First-principles data

Within ωB97M-V/SMD//B3LYP-D4, the Y(OH)₂(H₂O)-OSi(OH)₃ + HF₂⁻ reaction in water (Y–O bond breaking, Y silicate cluster model) (3 extra explicit H2O, [etchant] = 1 M, incoming ligand coordinates to the metal first) (remark: this method missed its lab check; includes the metal's uptake of water; the metal may hold too few waters; forms with a further bridge, which can be much lower, were left out) is found to have a Gibbs free energy change from the separated reactants to the product complex at 25 °C of -91.1 kJ mol⁻¹. Within r2SCAN-D4/SMD//B3LYP-D4, the rupture of the Si–N linkage upon HF₂⁻ attack on Si(NH₂)₂(OH)–NHSiH₃ (a molecular model of silicon nitride) in aqueous media (4 extra explicit H2O, [etchant] = 1 M, associative pathway) (remark: this method missed its lab check) is found to have a Gibbs free energy change from the separated reactants to the product complex at 25 °C of -32.5 kJ mol⁻¹. aqueous Ge-O scission with HF as the etching species (Ge(OH)₃-OGe(OH)₃ cluster for GeO₂) (6 extra explicit H2O, [etchant] = 1 M, associative pathway) was studied in ωB97M-V/C-PCM//B3LYP-D4 (remark: this method missed its lab check), where its Gibbs free energy change from the separated reactants to the product complex at 25 °C equals 15.5 kJ mol⁻¹. Within ωB97M-V/C-PCM//B3LYP-D4, aqueous-phase silicon–oxygen bond scission by HF with H₃O⁺ participation in silicon oxynitride modeled as the Si(NH₂)(OH)₂-OSiH₃ cluster (reactants plus 3 explicit H2O, preformed etchant complex conc. 1 M, associative mechanism) (remark: this method missed its lab check) is found to have a Gibbs free energy change from the separated reactants to the product complex at 25 °C of -46.5 kJ mol⁻¹. the aqueous cleavage of the Sn-O bond of Sn(OH)3-OZn(OH)(H2O)2 (a cluster model of an oxide of In, Ga, Zn or Sn, such as IGZO or ITO) by water (3 further explicit waters, in pure water, hydrolysis) was studied in LC-ωPBE-D3(BJ)/SMD//B3LYP-D4 (remark: this method missed its lab check; includes the metal's uptake of water; the metal may hold too few waters; forms with a further bridge, which can be much lower, were left out), where its Gibbs free energy change from the separated reactants to the product complex at 25 °C equals -74.6 kJ mol⁻¹. Within LC-ωPBE-D3(BJ)/SMD//B3LYP-D4, the aqueous cleavage of the Si-B bond of SiF3-BH3⁻ (a cluster model of boron-doped silicon) by HF2⁻ (3 further explicit waters, etchant at 1 mol/L, associative path) (remark: this method missed its lab check; continuum solvation is poor at so high a charge) is found to have a Gibbs free energy change from the separated reactants to the product complex at 25 °C of -76.2 kJ mol⁻¹. aqueous-phase Si–O bond scission in the SiO₂ cluster model Si(OH)F₂-OSiH₃ by CH3COOH (3 extra explicit H2O, [etchant] = 1 M, associative pathway) was studied in PBE0-D3(BJ)/SMD//B3LYP-D4 (remark: this method missed its lab check), where its Gibbs free energy change from the separated reactants to the product complex at 25 °C equals 44.8 kJ mol⁻¹. Within PBE0-D3(BJ)/SMD//B3LYP-D4, the aqueous cleavage of the Ga-O bond of Ga(OH)2(H2O)-OZn(OH)(H2O)2 (a cluster model of an oxide of In, Ga, Zn or Sn, such as IGZO or ITO) by HF2⁻ (3 extra explicit H2O, [etchant] = 1 M, incoming ligand coordinates to the metal first) (remark: this method missed its lab check; includes the metal's uptake of water; the metal may hold too few waters; forms with a further bridge, which can be much lower, were left out) is found to have a Gibbs free energy change from the separated reactants to the product complex at 25 °C of -11.0 kJ mol⁻¹. the aqueous cleavage of the Si-Ge bond of SiH2(GeH3)-GeH3 (a cluster model of SiGe) by F⁻ (1 further explicit water, etchant at 1 mol/L, associative path) was studied in r2SCAN-D4/SMD//B3LYP-D4 (remark: this method missed its lab check; with so few waters the separated reactants lie too high, so the etchant seems too reactive), where its Gibbs free energy change from the separated reactants to the product complex at 25 °C equals -56.1 kJ mol⁻¹. the aqueous cleavage of the Si-N bond of SiCl(OH)2-NHSiH3 (a cluster model of nitride with leftover Cl) by HF2⁻ with NH4⁺ (reactants plus 3 explicit H2O, preformed etchant complex conc. 1 M, associative mechanism) was studied in r2SCAN-D4/SMD//B3LYP-D4 (remark: this method missed its lab check), where its Gibbs free energy change from the separated reactants to the product complex at 25 °C equals -51.0 kJ mol⁻¹. Within r2SCAN-D4/SMD//B3LYP-D4, the aqueous cleavage of the Si-H bond of Si-H at a corner of a ten-atom cage cut from silicon and capped with H, as on a (111) face (a cluster model of silicon) by NH2O⁻ (3 extra explicit H2O, [etchant] = 1 M, associative pathway) (remark: this method missed its lab check) is found to have a Gibbs free energy change from the separated reactants to the product complex at 25 °C of 2.8 kJ mol⁻¹. Within ωB97M-V/SMD//B3LYP-D4, aqueous Ge-Si scission with HF as the etching species (Ge(SiH₃)(OH)₂-SiH₃ cluster for SiGe) (6 extra explicit H2O, [etchant] = 1 M, associative pathway) (remark: this method missed its lab check) is found to have a Gibbs free energy change from the separated reactants to the product complex at 25 °C of -17.7 kJ mol⁻¹. Within ωB97M-V/C-PCM//B3LYP-D4, the aqueous cleavage of the Si-O bond of Si(OSiH3)3-OSiH3 (a cluster model of SiO2) by H2F3⁻ (3 further explicit waters, etchant at 1 mol/L, associative path) (remark: this method missed its lab check) is found to have a Gibbs free energy change from the separated reactants to the product complex at 25 °C of 46.3 kJ mol⁻¹. Within r2SCAN-D4/SMD//B3LYP-D4, the Si(OH)₂-O Si-O bond of the ring Si(OH)₂O(SiH₂O)₂ (a strained SiO₂ cluster model) cleaved by H₃PO₄ with H₃O⁺ in water (reactants plus 3 explicit H2O, preformed etchant complex conc. 1 M, associative mechanism) (remark: this method missed its lab check) is found to have a Gibbs free energy change from the separated reactants to the product complex at 25 °C of 10.4 kJ mol⁻¹. H₃PO₄-induced Y–O bond scission in Y(OH)₂(H₂O)-OSi(OH)₃ (a cluster representing yttrium silicate) in water (3 extra explicit H2O, [etchant] = 1 M, incoming ligand coordinates to the metal first) was studied in ωB97M-V/SMD//B3LYP-D4 (remark: this method missed its lab check; includes the metal's uptake of water; the metal may hold too few waters; forms with a further bridge, which can be much lower, were left out), where its Gibbs free energy change from the separated reactants to the product complex at 25 °C equals -125.5 kJ mol⁻¹. Within ωB97M-V/C-PCM//B3LYP-D4, the aqueous cleavage of the Si-O bond of Si(OH)3-OSO2OH (a cluster model of SiO2 in sulfuric acid) by H3PO4 with H3O⁺ (reactants plus 3 explicit H2O, preformed etchant complex conc. 1 M, associative mechanism) (remark: this method missed its lab check) is found to have a Gibbs free energy change from the separated reactants to the product complex at 25 °C of 14.7 kJ mol⁻¹. Hf-N scission by HF₂⁻ at an oxidized Hf nitride surface (aqueous, cluster model Hf(OH)₃-NH₂) (3 extra explicit H2O, [etchant] = 1 M, incoming ligand coordinates to the metal first) was studied in r2SCAN-D4/SMD//B3LYP-D4 (remark: this method missed its lab check; includes the metal's uptake of water; the metal may hold too few waters), where its Gibbs free energy change from the separated reactants to the product complex at 25 °C equals -176.2 kJ mol⁻¹. Within r2SCAN-D4/SMD//B3LYP-D4, the aqueous cleavage of the Si-O bond of Si(OH)2F-OSi(OH)3 (a cluster model of SiO2) by HF (2 further explicit waters, etchant at 1 mol/L, associative path) (remark: this method missed its lab check) is found to have a Gibbs free energy change from the separated reactants to the product complex at 25 °C of 5.0 kJ mol⁻¹. the aqueous cleavage of the Si-P bond of SiF3-PH2 (a cluster model of phosphorus-doped silicon) by HF2⁻ (3 further explicit waters, etchant at 1 mol/L, associative path) was studied in ωB97M-V/SMD//B3LYP-D4 (remark: this method missed its lab check), where its Gibbs free energy change from the separated reactants to the product complex at 25 °C equals -128.3 kJ mol⁻¹. HF-induced Si–O bond scission in Si(CH₃)F₂–OSiH₃ (low-k OSG cluster model) in water (3 extra explicit H2O, [etchant] = 1 M, associative pathway) was studied in ωB97M-V/C-PCM//B3LYP-D4 (remark: this method missed its lab check), where its Gibbs free energy change from the separated reactants to the product complex at 25 °C equals 36.9 kJ mol⁻¹. HF₂⁻-mediated Ga–N bond scission in the GaN model cluster GaCl₂(H₂O)-NHGa(OH)₂(H₂O) in water (3 extra explicit H2O, [etchant] = 1 M, incoming ligand coordinates to the metal first) was studied in LC-ωPBE-D3(BJ)/SMD//B3LYP-D4 (remark: this method missed its lab check; includes the metal's uptake of water; the metal may hold too few waters; forms with a further bridge, which can be much lower, were left out), where its Gibbs free energy change from the separated reactants to the product complex at 25 °C equals -27.1 kJ mol⁻¹. breaking of the Si–P bond of cluster Si(OH)₃–PH₂ (model of phosphorus-doped Si) by HF₂⁻ ions in water (3 extra explicit H2O, [etchant] = 1 M, associative pathway) was studied in ωB97M-V/SMD//B3LYP-D4 (remark: this method missed its lab check), where its Gibbs free energy change from the separated reactants to the product complex at 25 °C equals -83.2 kJ mol⁻¹. the aqueous cleavage of the Y-O bond of Y(OH)F(H2O)-OY(OH)2(H2O) (a cluster model of Y2O3) by HF2⁻ (3 further explicit waters, etchant at 1 mol/L, a path on which the metal first binds the new group) was studied in ωB97M-V/SMD//B3LYP-D4 (remark: this method missed its lab check; includes the metal's uptake of water; the metal may hold too few waters; forms with a further bridge, which can be much lower, were left out), where its Gibbs free energy change from the separated reactants to the product complex at 25 °C equals -119.3 kJ mol⁻¹. Within PBE0-D3(BJ)/SMD//B3LYP-D4, OH⁻-mediated Si–O bond scission in the SiO₂ model cluster SiF₃-OSi(OH)₃ in water (cluster-continuum, 1 added explicit waters, etchant at 1 M, addition–elimination via an adduct) (remark: this method missed its lab check; with so few waters the separated reactants lie too high, so the etchant seems too reactive) is found to have a Gibbs free energy change from the separated reactants to the product complex at 25 °C of -103.5 kJ mol⁻¹. Within PBE0-D3(BJ)/SMD//B3LYP-D4, the aqueous cleavage of the Si-N bond of Si(OH)3-NHSi(NH2)3 (a cluster model of silicon nitride) by HF with H3O⁺ (3 further explicit waters, etchant at 1 mol/L, its parts already together, associative path) (remark: this method missed its lab check) is found to have a Gibbs free energy change from the separated reactants to the product complex at 25 °C of -86.9 kJ mol⁻¹. the aqueous cleavage of the Si-Si bond of Si(OH)3-SiH2SiH3 (a cluster model of silicon) by OH⁻ (3 further explicit waters, etchant at 1 mol/L, associative path) was studied in ωB97M-V/C-PCM//B3LYP-D4 (remark: this method missed its lab check), where its Gibbs free energy change from the separated reactants to the product complex at 25 °C equals -110.9 kJ mol⁻¹.